Computed values

LAK + Landauer transport gives the Σ89 (850)[001] symmetric tilt grain boundary in fcc Ir (remark: the same calculation in r2SCAN missed its lab check) a specific resistance of 0.531 fΩ m², a mean probability of electron backscattering at the interface of 51.7 % and a Landauer conductance per unit area of 0.9737 ×10¹⁵ S/m².
rev-vdW-DF2//r²SCAN+rVV10 gives the reaction O-[C5H13O2Si]* + Hf(MeCp)2Me(OMe) → O-Hf(MeCp)2(OMe)* + [C5H13O2Si]Me (Hf(MeCp)2Me(OMe) = methoxo(methyl)bis(methylcyclopentadienyl)hafnium) at a full inhibitor layer of trimethoxy(propyl)silane (bound by Si(nPr)(OMe)3 + H* → SiC5H13O2* + CH4O; 2.8 per nm²), less one molecule per cell, on amorphous SiO₂ surface bearing 4.1 OH groups per nm² (1.45 nm² cell) (remark: not checked against measurements; one patch of a glass that a learned potential made; the separated products may be too high; the slab has a lower form) an energy of the separated products relative to the separated reactants of -0.47 eV.
r2SCAN gives Mg at the coincidence interface of Rh(111) with Al-terminated α-Al2O3(0001) (most stable site, one solute atom per 0.75 nm², matched at 3:1 surface cells, rotated by 30°, Al2O3 strained by -2.2% and -2.2%) (remark: an idealized interface, with no sites tried inside the Al2O3; a lower structure may exist; a lower, rearranged form isn't counted; the host has moments that may be an artifact) a shortest Mg-O distance from the solute of 2.09 Å, a shortest Mg-Al distance from the solute of 2.61 Å, a shortest Mg-Rh distance from the solute of 2.61 Å, a Q_Bader(Mg solute) of 1.63 e and a site volume of the Mg solute from Voronoi tessellation of 13.9 Å³.
r2SCAN gives a Zn atom (bonded to 4 O; to 5 O without the defect; 2.69 Å from the defect) at an O vacancy (charge +2; the missing O was bonded to 2 Ga and 2 Zn; nearest metals Ga at 2.2 Å, Ga at 2.4 Å, Zn at 2.5 Å, Zn at 2.7 Å and Ga at 3.0 Å) in amorphous gallium-zinc oxide (5:1 Ga:Zn) (remark: such values missed their lab check; a learned potential made the glass; includes a lasting rearrangement of the glass) a ⁶⁷Zn NQCC (C_Q) of 40.6 MHz and a η (EFG) of 0.24.